Simulation summary

Compound	Space group	Case	Functional	Result	measured
Ba2Hf3O8	Cmmm	-	r2SCANh	heat of formation -3.65 eV atom⁻¹	-
CsRbZnBrCl3	Pnma	-	r²SCAN	calculated direct gap E_g^dir 5.13 eV	-
TlSnCl3	Pnma	-	PBE	magnetic moment per atom 0.00 μB/atom	-
CuAu-ordered CuInS2	P-4m2	-	r2SCAN+rVV10	density ρ 4.81 g cm⁻³; formation energy ΔE_cp relative to the most competing phases -32 meV atom⁻¹; atomization energy per atom 3.87 eV atom⁻¹	CuInS2 (chalcopyrite, I-42d): density 4.75 g/cm³
NaMgMnH6	F-43m	-	r²SCAN	density ρ 2.32 g cm⁻³; atomization energy per atom 2.34 eV atom⁻¹	-
PrMg2PdSn	I4/mmm	-	PBEsol	density ρ 6.17 g cm⁻³; N(E_F) 0.49 per eV per atom	-
KMg4AsP2	R-3m	start: r²SCAN	G0W0@r2SCAN	smallest direct energy gap from single-shot GW with r²SCAN orbitals and eigenvalues 2.65 eV; direct QP gap minus fundamental QP gap (G_0W_0 from r2SCAN) 0.09 eV	-
TmB3O6	R3	-	PBE	shear modulus G 77 GPa; Young's modulus of elasticity 199 GPa	-
Li2ReO3	C2/m	-	r²SCAN	density ρ 7.86 g cm⁻³; formation energy ΔE_cp relative to the most competing phases 8 meV atom⁻¹	-
Ti3Pt3Al2	P63/mcm	temperature: 1200	PET-MAD	mean linear thermal expansion coefficient from 300 to 1200 K by molecular dynamics with a universal interatomic potential 11.6 ppm/°C; thermal expansion anisotropy (max − min over the cell axes) from 300 K to 1200 K in MD with a universal interatomic potential 8.6 ppm/°C	-
NaLiO	Pnma	-	r²SCAN	density ρ 2.11 g cm⁻³; formation energy ΔE_cp relative to the most competing phases 41 meV atom⁻¹; atomization energy per atom 3.46 eV atom⁻¹	-
Fe3Br5F2	C2/m	-	r2SCAN+U+rVV10	calculated energy band gap 1.22 eV	-
Ra2ZnWO6	Fm-3m	-	r²SCAN	calculated energy band gap 3.44 eV	-
BaMnRuAs2	P4/mmm	-	r²SCAN	cell volume per atom 22.4 Å^3/atom	-
half-Heusler MgCuBi	F-43m	-	r²SCAN	cell volume per atom 21.4 Å^3/atom	-
AlSeBr	Pca21	-	HSE06+D3	magnetic moment per atom 0.00 μB/atom	-